Simulation summary

| Formula | System | Functional | Remark | Result |
|---|---|---|---|---|
| amorphous 1:3:6 indium-gallium-zinc oxide | O atom (neighbours Zn at 1.87 Å (which has 4 O), Zn at 1.91 Å (4 O), Zn at 1.92 Å (4 O)), defect-free, quenched sample 7, 1 eV broadening, energy scale calibrated to ZnO's measured peak | LAK with a full core hole on r²SCAN geometries | such values missed their lab check; a learned potential made the glass | oxygen K-edge absorption peak energy (5th of 6 peaks) 543.5 eV; oxygen K-edge absorption peak energy (6th of 6 peaks) 545.5 eV |
| amorphous InGaZnO4 (cooled at 3 K/ps) | O atom (neighbours Ga at 1.91 Å (which has 5 O), In at 2.07 Å (5 O), In at 2.12 Å (5 O); 2.42 Å from the defect) at an O vacancy (charge +2; the missing O was bonded to 3 In and 1 Zn; nearest metals In at 2.2 Å, In at 2.3 Å, In at 2.6 Å, Zn at 2.7 Å and Ga at 3.1 Å), 1 eV broadening, energy scale calibrated to ZnO's measured peak | r²SCAN with a full core hole | such values missed their lab check; a learned potential made the glass | oxygen K-edge absorption peak energy (5th of 5 peaks) 547.1 eV |
| amorphous In-Ga-Zn oxide (In:Ga:Zn = 5:1:6) | O atom (neighbours Zn at 1.88 Å (which has 3 O), Zn at 1.95 Å (5 O), Zn at 2.03 Å (4 O), In at 2.18 Å (5 O)), defect-free, quenched sample 5, 1 eV broadening, energy scale calibrated to ZnO's measured peak | LAK with a full core hole on r²SCAN geometries | such values missed their lab check; a learned potential made the glass | oxygen K-edge absorption peak energy (5th of 5 peaks) 545.2 eV |
| amorphous 1:4:1 indium-gallium-zinc oxide | O atom (neighbours Ga at 1.97 Å (which has 5 O), Ga at 1.99 Å (6 O), In at 2.16 Å (6 O), In at 2.17 Å (6 O)), defect-free, quenched sample 4, 1 eV broadening, energy scale calibrated to ZnO's measured peak | LAK with a full core hole on r²SCAN geometries | such values missed their lab check; a learned potential made the glass | oxygen K-edge absorption peak energy (5th of 5 peaks) 545.8 eV |